First-principles data

B27 TiSi, B interstitial by r2SCAN -> B binding energy (one added atom) -1.32 eV, partial atomic volume of a single added B atom 6.5 Å3, change in total cell magnetisation on addition of one boron atom 0.00 μ_B
β-B₂O₃ by an optimally tuned hybrid -> calculated Eg 12.68 eV; vs measured: B2O3 (α, hexagonal, P3121): band gap 9.0 eV
Li₂PdSb in No. 225, (110)-oriented surface by r2SCAN+rVV10 -> work function Φ 3.80 eV
TlCuZrS3 in Cmcm by HSE06 -> calculated Eg 1.55 eV
Ti4BN2 in Cmcm by r2SCAN -> particle elongation (Gibbs–Wulff construction) 1.09, degree of flatness of the equilibrium particle shape 1.05, dominant facet family's share of the equilibrium crystal shape (ECS) area 51 %, surface energy weighted by Wulff facet area fractions 2.308 J m-2, energy of formation of a 5 nm nanocrystal -1.223 eV atom⁻¹, Wulff shape sphericity Ψ 0.89
LaNiBN in No. 129 by r2SCAN -> B0 158 GPa
La₁₅Ni₈O₃₂ in No. 8 by r2SCAN+U -> ρ 6.84 g/cm³, decomposition energy ΔEd (compound minus competing phases) 24 meV atom⁻¹, density of states at the Fermi level 0.08 per eV per atom
HfSnO₄ in No. 13, start: r²SCAN by G0W0 from r2SCAN -> minimum direct band gap Eg (G0W0 on r2SCAN) 5.72 eV, difference between the direct and fundamental band gaps (G0W0 from r2SCAN) 0.06 eV
K2NaAlAs2 in Ibam by PBE0 -> calculated lowest direct bandgap 2.66 eV, ρ 2.82 g/cm³, decomposition energy ΔEd (compound minus competing phases) -57 meV atom⁻¹; vs measured: density 2.85 g/cm³ (orthorhombic, X-ray density)
PaC in No. 225 by RPA on RPBE's orbitals, for r2SCAN's lowest face -> surface energy γ (RPA) 2.06 J m-2
Sr₃PbCl₈ in No. 139 by HSE06 -> calculated lowest direct bandgap 5.74 eV, calculated E_gap with SO coupling 4.53 eV
Li₂V₃Si₃O₁₀ in No. 15 by r2SCAN+U -> calculated lowest direct bandgap 2.35 eV